Computed values

Formula	Symmetry	Case	Functional	Remark	Result
Ti₄GaGeN₂	P-6m2	-	vdW-DF3-opt1	-	density of states within about 0.2 eV of the Fermi level 0.494 states/eV per atom
Mo-Cr-Ir compound Mo₂CrIr₅	Amm2	neutral Mo-on-Ir antisite (Mo_Ir) (site 2 of 3), 32-atom cell, from the pure elements	MACE-MPA-0 (machine-learned potential)	-	formation energy 0.50 eV
Zr₆SiSb₂	P31m	Ta dopant on a Zr site (Ta_Zr) (12-fold site), 1 in 18	LDA	doubtful: it includes the strain energy of another functional's geometry	substitution energy 0.88 eV
Hf3Pt2PdZnIn2	Amm2	(010) surface, 19.3 Å film	vdW-DF-cx	-	density of states within about 0.2 eV of the Fermi level 0.571 states/eV per atom